Calculated properties

N on O's site in Bi3InO6 [R-3] (site 18f at 0.06 0.2 0.39) was studied in r²SCAN with HSE06 band edges (remark: further charges may be stable), where its transition level (3+/+) above Ev equals 0.93 eV, its transition level (3+/+) below Ec equals 2.46 eV, its transition level (+/−) above Ev equals 0.94 eV and its transition level (+/−) below Ec equals 2.45 eV.
a Zr4AlC3(10-10) slab [#194] (terminated by Al (out of Zr2AlC2) over 2 Zr (out of Zr4C2), 2 C (out of Zr2AlC2), Zr2Al (out of Zr2AlC2), Zr2C2 (out of Zr4C2), Zr2C2 (out of Zr2AlC2) and Zr2AlC2) was studied in DFT-r2SCAN, where its specific surface energy equals 1.9 J m-2.